DFT results

LaMg2GaN [Cmcm] | r2SCAN | mean Bader charge on lanthanum atoms 1.67 e | mean Bader charge on magnesium atoms 1.53 e | mean Bader charge on gallium atoms -2.63 e | mean Bader charge on nitrogen atoms -2.11 e
SrAlF6 [R-3m] | r2SCAN | mean Bader charge on strontium atoms 1.78 e | mean Bader charge on aluminum atoms 2.64 e | mean Bader charge on fluorine atoms -0.74 e
Ti4Rh5Cu [P4/mmm] | r2SCAN | mean Bader charge on titanium atoms 1.49 e | mean Bader charge on rhodium atoms -1.20 e | mean Bader charge on copper atoms 0.02 e
Zr5Sb3N [P6_3/mcm] | r2SCAN | mean Bader charge on zirconium atoms 1.32 e | mean Bader charge on antimony atoms -1.58 e | mean Bader charge on nitrogen atoms -1.84 e
RuV4S8 [P6_3/mmc] | r2SCAN | mean Bader charge on ruthenium atoms 0.73 e | mean Bader charge on vanadium atoms 1.43 e | mean Bader charge on sulfur atoms -0.81 e
TlAlSi3O8 [P-1] | r2SCAN | mean Bader charge on thallium atoms 0.85 e | mean Bader charge on aluminum atoms 2.59 e | mean Bader charge on silicon atoms 3.35 e | mean Bader charge on oxygen atoms -1.69 e
Mn3CoNi12 [P4/mmm] | r2SCAN | mean Bader charge on manganese atoms 0.68 e | mean Bader charge on cobalt atoms 0.23 e | mean Bader charge on nickel atoms -0.19 e
CaYAuTe3 [Cmcm] | r2SCAN+rVV10 | mean Bader charge on calcium atoms 1.49 e | mean Bader charge on yttrium atoms 1.86 e | mean Bader charge on gold atoms -0.50 e | mean Bader charge on tellurium atoms -0.95 e